crystal	symmetry	case	method	remark	result
Co3O4	Fd-3m	-	GGA-PBE	not the ground state	net magnetization 0.43 μ_B/atom
tetragonal ordered CsCl₀.₅Br₀.₅	P4/mmm, no. 123	+3.6% biaxial strain in the (001) plane	GGA-PBEsol	-	calculated minimum direct band gap 4.460 eV
trigonal Ga₄SSeTe₂	P3m1, no. 156	P3m1 order with 12% unlike pairs	revPBE+D3	doubtful: it includes the strain energy of another functional's geometry	configurational energy relative to the ordered P3m1 structure containing 25% unlike pairs 1.186 meV/atom
rhombohedral Pb₄SSe₂Te	R3m, no. 160	+1% biaxial strain in the (0001) plane	GGA-PBE	-	calculated E_gap 0.51 eV